Simulation summary

Task: estimate the DFT (r2SCAN) result for Cu3PS4 (space group I-42m, #121) (remark: signs depend on the cell's orientation).
Answer: piezoelectric strain coefficient (d14) -3.1 pC/N and piezoelectric strain coefficient (d36) -2.4 pC/N

Q: What does r²SCAN+U and HSE06 give for FeO5PZn (space group Cc, #9) (remark: signs depend on the cell's orientation)?
A: The piezoelectric strain coefficient (d31) is -1.2 pC/N, the piezoelectric strain coefficient (d32) is 4.8 pC/N, the piezoelectric strain coefficient (d33) is -13.4 pC/N and the piezoelectric strain coefficient (d35) is 15.3 pC/N.

Q: What does r²SCAN+rVV10 and r²SCAN give for ordered Mg0.5Cd0.5Se (space group Cm, #8) (remark: signs depend on the cell's orientation)?
A: The piezoelectric strain coefficient (d31) is -2.2 pC/N, the piezoelectric strain coefficient (d32) is 5.1 pC/N, the piezoelectric strain coefficient (d33) is -2.9 pC/N and the piezoelectric strain coefficient (d35) is 6.0 pC/N.

Q: What does DFT (r2SCAN) give for Al2SSe3Zn (space group P1, #1) (remark: signs depend on the cell's orientation)?
A: The piezoelectric strain coefficient (d31) is 0.1 pC/N, the piezoelectric strain coefficient (d32) is -0.2 pC/N, the piezoelectric strain coefficient (d33) is 0.0 pC/N, the piezoelectric strain coefficient (d34) is 0.4 pC/N, the piezoelectric strain coefficient (d35) is -0.2 pC/N and the piezoelectric strain coefficient (d36) is -2.9 pC/N.

Q: What does DFT (r2SCAN) give for O5V2 (space group Cc, #9) (remark: signs depend on the cell's orientation)?
A: The piezoelectric strain coefficient (d31) is -1.6 pC/N, the piezoelectric strain coefficient (d32) is -0.9 pC/N, the piezoelectric strain coefficient (d33) is -26.1 pC/N and the piezoelectric strain coefficient (d35) is -26.4 pC/N.

Task: estimate the DFT (r2SCAN) result for Ba2O5Te2 (space group Pm, #6) (remark: signs depend on the cell's orientation).
Answer: piezoelectric strain coefficient (d31) -0.2 pC/N, piezoelectric strain coefficient (d32) 1.0 pC/N, piezoelectric strain coefficient (d33) 2.9 pC/N and piezoelectric strain coefficient (d35) -3.5 pC/N

Task: estimate the DFT (r2SCAN) result for MoO3 (space group Pc) (remark: signs depend on the cell's orientation).
Answer: piezoelectric strain coefficient (d31) 88.6 pC/N, piezoelectric strain coefficient (d32) 67.2 pC/N, piezoelectric strain coefficient (d33) -166 pC/N and piezoelectric strain coefficient (d35) -31.7 pC/N

Task: estimate the r²SCAN+U and HSE06 result for ErFe3(BO3)4 (space group R32) (remark: signs depend on the cell's orientation).
Answer: piezoelectric strain coefficient (d11) -7.3 pC/N and piezoelectric strain coefficient (d14) 14.8 pC/N

Q: What does DFT (r2SCAN) give for AgGaHg2S4 (space group I-42m, #121) (remark: signs depend on the cell's orientation)?
A: The piezoelectric strain coefficient (d14) is -31.9 pC/N and the piezoelectric strain coefficient (d36) is -12.2 pC/N.

Q: What does DFT (r2SCAN) give for Na2PdS2 (space group Cmc21) (remark: signs depend on the cell's orientation)?
A: The piezoelectric strain coefficient (d15) is -11.5 pC/N, the piezoelectric strain coefficient (d24) is -4.0 pC/N, the piezoelectric strain coefficient (d31) is 0.3 pC/N, the piezoelectric strain coefficient (d32) is 2.9 pC/N and the piezoelectric strain coefficient (d33) is -3.1 pC/N.

Q: What does DFT (r2SCAN) give for B6O12SeZn4 (space group I-43m, #217) (remark: signs depend on the cell's orientation)?
A: The piezoelectric strain coefficient (d14) is -0.4 pC/N.

Task: estimate the DFT (r2SCAN) result for Al3CuSe5 (space group P1, #1) (remark: signs depend on the cell's orientation).
Answer: piezoelectric strain coefficient (d31) 0.0 pC/N, piezoelectric strain coefficient (d32) -0.4 pC/N, piezoelectric strain coefficient (d33) -0.4 pC/N, piezoelectric strain coefficient (d34) -0.4 pC/N, piezoelectric strain coefficient (d35) 1.9 pC/N and piezoelectric strain coefficient (d36) -1.2 pC/N

Task: estimate the r²SCAN+rVV10 and r²SCAN result for AsAuBaSr (space group F-43m, #216) (remark: signs depend on the cell's orientation).
Answer: piezoelectric strain coefficient (d14) -5.2 pC/N

Q: What does DFT (r2SCAN) give for ClNbO8Pb2Se2 (space group P21, #4) (remark: signs depend on the cell's orientation)?
A: The piezoelectric strain coefficient (d34) is 0.8 pC/N and the piezoelectric strain coefficient (d36) is 2.2 pC/N.

Q: What does DFT (r2SCAN) give for Mg2MoO7Se (space group P21, #4) (remark: signs depend on the cell's orientation)?
A: The piezoelectric strain coefficient (d14) is -3.0 pC/N, the piezoelectric strain coefficient (d16) is 2.0 pC/N, the piezoelectric strain coefficient (d21) is -2.3 pC/N, the piezoelectric strain coefficient (d22) is 10.3 pC/N, the piezoelectric strain coefficient (d23) is -1.2 pC/N and the piezoelectric strain coefficient (d25) is -8.4 pC/N.

Task: estimate the DFT (r2SCAN) result for orthorhombic GeMgN2 (remark: signs depend on the cell's orientation).
Answer: piezoelectric strain coefficient (d15) -5.3 pC/N, piezoelectric strain coefficient (d24) -3.1 pC/N, piezoelectric strain coefficient (d31) -1.7 pC/N, piezoelectric strain coefficient (d32) -3.8 pC/N and piezoelectric strain coefficient (d33) 6.1 pC/N

Task: estimate the DFT (r2SCAN) result for Pt2SeS (space group P-4m2) (remark: signs depend on the cell's orientation).
Answer: piezoelectric strain coefficient (d15) -5.8 pC/N and piezoelectric strain coefficient (d31) 0.2 pC/N

Q: What does r²SCAN+rVV10 and r²SCAN give for As4GaNa3Sr3 (space group P63mc, #186) (remark: signs depend on the cell's orientation)?
A: The piezoelectric strain coefficient (d15) is -0.8 pC/N, the piezoelectric strain coefficient (d31) is 3.8 pC/N and the piezoelectric strain coefficient (d33) is -7.8 pC/N.

Q: What does r²SCAN+rVV10 and r²SCAN give for Cd2MgSe3 (space group Imm2, #44) (remark: signs depend on the cell's orientation)?
A: The piezoelectric strain coefficient (d15) is -9.6 pC/N, the piezoelectric strain coefficient (d24) is 10.2 pC/N, the piezoelectric strain coefficient (d31) is -5.5 pC/N, the piezoelectric strain coefficient (d32) is 4.9 pC/N and the piezoelectric strain coefficient (d33) is 0.7 pC/N.

Q: What does DFT (r2SCAN) give for AlO7SbSr3 (space group I4mm, #107) (remark: signs depend on the cell's orientation)?
A: The piezoelectric strain coefficient (d15) is -5.2 pC/N, the piezoelectric strain coefficient (d31) is 4.4 pC/N and the piezoelectric strain coefficient (d33) is -19.9 pC/N.

Task: estimate the r²SCAN+U and HSE06 result for CuNi2TeO6 (space group P1) (remark: signs depend on the cell's orientation).
Answer: piezoelectric strain coefficient (d31) -1.1 pC/N, piezoelectric strain coefficient (d32) 1.5 pC/N, piezoelectric strain coefficient (d33) 0.2 pC/N, piezoelectric strain coefficient (d34) -11.8 pC/N, piezoelectric strain coefficient (d35) 1.3 pC/N and piezoelectric strain coefficient (d36) -1.4 pC/N

Task: estimate the DFT (r2SCAN) result for pseudocubic P4Si3 (space group P-43m, #215) (remark: signs depend on the cell's orientation).
Answer: piezoelectric strain coefficient (d14) 1.3 pC/N

Q: What does DFT (r2SCAN) give for ordered Mg0.5Hg0.5SiP2 (space group I-4, #82) (remark: signs depend on the cell's orientation)?
A: The piezoelectric strain coefficient (d14) is 3.6 pC/N, the piezoelectric strain coefficient (d15) is 0.9 pC/N, the piezoelectric strain coefficient (d31) is 1.4 pC/N and the piezoelectric strain coefficient (d36) is 0.1 pC/N.

Q: What does DFT (r2SCAN) give for ordered CuAlSe0.5S1.5 (space group C2, #5) (remark: signs depend on the cell's orientation)?
A: The piezoelectric strain coefficient (d14) is -0.7 pC/N, the piezoelectric strain coefficient (d16) is 1.6 pC/N, the piezoelectric strain coefficient (d21) is 1.2 pC/N, the piezoelectric strain coefficient (d22) is -0.5 pC/N, the piezoelectric strain coefficient (d23) is -1.2 pC/N and the piezoelectric strain coefficient (d25) is -0.7 pC/N.